Calculated properties

compound  symmetry  case  observed  method  remark  result
Au<sub>5</sub>Ag<sub>4</sub>Zn<sub>4</sub>  I4/m, #87  (110) face, 21.3 Å film  -  HSE06 hybrid DFT  doubtful: it includes the strain energy of another functional's geometry  surface energy per unit area 0.94 J m-2
Sr<sub>2</sub>In<sub>3</sub>Bi<sub>2</sub>  C2/m, #12  -  -  GGA-PBEsol  -  minimum interatomic distance 2.911 Å
Co<sub>9</sub>Se<sub>8</sub>  I4/mmm, #139  neutral Se-site vacancy (5-fold site), 34-atom cell, Co-rich  -  r2SCAN meta-GGA  doubtful: it includes the strain energy of another functional's geometry  formation energy E<sub>f</sub> 2.85 eV
SrMg<sub>8</sub>Ir<sub>4</sub>  I4/mmm, #139  -  -  r2SCAN meta-GGA  -  cell parameter a 9.208 Å; cell length c 5.719 Å
Pt<sub>2</sub>AuCu  R-3m, #166  (11-20) face, 12.4 Å film  -  r2SCAN+D3(BJ)  -  workfunction 5.09 eV
Sn<sub>2</sub>S<sub>3</sub> (tin sesquisulfide)  P2<sub>1</sub>/m, #11  atomically thin sheet, 2 layers  Sn2S3 (Pnma): electron affinity = 3.56 eV (single crystal, 300 K, XPS and IPES)  BEEF-vdW  -  E<sub>vac</sub> − E<sub>CBM</sub> 4.94 eV
ordered Sr<sub>0.5</sub>Ca<sub>0.5</sub>SO<sub>4</sub>  P-3m1, #164  F replacing O (1-fold site), 1 in 24  -  MS1  -  total spin moment per cell 1 μB; maximum spin magnetic moment on a single atom 0.286 μB
WMo<sub>2</sub>S<sub>3</sub>Se<sub>3</sub>  P3m1, #156  neutral Se-site vacancy (site 2 of 3), 36-atom cell, from the pure elements  -  r2SCAN+D3(BJ)  -  formation energy E<sub>f</sub> 2.94 eV